Simulation summary

## Ti₂Ta₂NbCo₅ (space group P4/mmm, #123), +3% biaxial (110) strain at constant perpendicular cell length
GGA-PBE results
theoretical energy gap: 0.00 eV

## ordered Mg₀.₅Zn₀.₅Se (space group R3m, #160), 3 GPa
PBEsol+D3(BJ) results
theoretical energy gap: 1.85 eV

## CdMgV₂O₇ (space group C2, #5)
AM05 results
theoretical energy gap: 2.65 eV

## ordered Ba₀.₅Sr₀.₅ZrO₃ (space group Amm2, #38), -0.75% uniaxial strain parallel to [010]
PBE0@PBE results
theoretical energy gap: 5.82 eV

## GeAsSe, free-standing 2D crystal, uniaxial strain ε_yy = +1%, y in-plane and ⊥ shortest lattice vector
HSE06@PBE results
theoretical energy gap: 2.53 eV

## beta-SiC
SCAN results
theoretical energy gap: 1.71 eV
lab value: band gap = 2.36 eV (3C, 300 K)

## ordered Ge₀.₃₇₅Si₀.₆₂₅ (space group Cmm2, #35), 6 GPa
GW (G0W0@PBE) results
theoretical energy gap: 0.71 eV

## Ca₂MgPdHg (space group Imm2, #44)
GGA-PBEsol results
theoretical energy gap: 0.00 eV